According to r²SCAN+rVV10, AlIn₂LaS₆ (space group No. 15) has an electron m* at 24° relative to [101] of 0.57 mₑ, an electron effective mass along b of 0.63 mₑ and an electron m* at 9° relative to [101̄] of 1.9 mₑ.
At the r²SCAN level, Li₂NpPbSe₄ (space group No. 10) shows an electron effective mass along b of 3.8 mₑ.
According to r²SCAN+rVV10, C₁₅H₁₄BrNO₃ (space group No. 2) has a conduction-band effective mass 9° off the bc-plane normal of 3.8 mₑ and an effective electron mass at 8° to the c direction of 8.2 mₑ.
According to r²SCAN+rVV10, Cs₃DyS₆Tb₂ (space group No. 12) has an electron mass parallel to the a-axis of 0.44 mₑ, an electron effective mass along b of 0.44 mₑ and an effective mass of electrons along the ab-plane normal of 0.56 mₑ.
At the r²SCAN+U level, Al₃FeO₈Zn₂ (space group No. 166) shows a conduction-band effective mass parallel to the ab plane of 7.7 mₑ.
According to r²SCAN, Ag₂AlBiS₄ (space group No. 31) has an effective electron mass in the c direction of 0.36 mₑ, an electron mass parallel to the a-axis of 0.64 mₑ and an electron effective mass along b of 1.1 mₑ.
At the r²SCAN+U level, Cl₃FK₂Ni (space group No. 71) shows an electron effective mass along b of 11 mₑ, an electron mass parallel to the a-axis of 12 mₑ and an effective electron mass in the c direction of 29 mₑ.
According to r²SCAN, M'-type O₄TaTb has an effective electron mass at 37° to the c direction of 1.2 mₑ, a conduction-band effective mass 37° off the bc-plane normal of 2.3 mₑ and an electron effective mass along b of 2.5 mₑ.
At the r²SCAN+rVV10 level, Cs4Hg3Cl10 (space group I4/mmm) shows a conduction-band effective mass parallel to the ab plane of 0.26 mₑ and an effective electron mass in the c direction of 2.3 mₑ.
According to r²SCAN+rVV10, InGeSe3 (space group P-31m) has a conduction-band effective mass parallel to the ab plane of 0.12 mₑ and an effective electron mass in the c direction of 0.20 mₑ.
At the r²SCAN+rVV10 level, Se₂Si (space group No. 122) shows a conduction-band effective mass parallel to the ab plane of 0.73 mₑ and an effective electron mass in the c direction of 0.44 mₑ.
According to r²SCAN, AgB₆Ba₇O₁₈ (space group No. 2) has an electron m* at 3° relative to [101] of 3.5 mₑ, an electron m* at 14° relative to [011] of 16 mₑ and an electron m* at 5° relative to [110] of 36 mₑ.
According to r²SCAN+rVV10, TlYMnSe3 (space group Cmcm) has an effective electron mass in the c direction of 1.4 mₑ, an electron mass parallel to the a-axis of 3.9 mₑ and an electron effective mass along b of 4.0 mₑ.
According to r²SCAN+U+rVV10, KMgNiCl6 (space group C2) has an electron effective mass along b of 2.1 mₑ.
According to r²SCAN, F₁₅InZr₃ (space group No. 167) has a conduction-band effective mass parallel to the ab plane of 31 mₑ and an effective electron mass in the c direction of 4.3 mₑ.
At the r²SCAN+rVV10 level, BaBr₆Na₄ (space group No. 63) shows an electron mass parallel to the a-axis of 0.49 mₑ and an electron effective mass along b of 0.89 mₑ.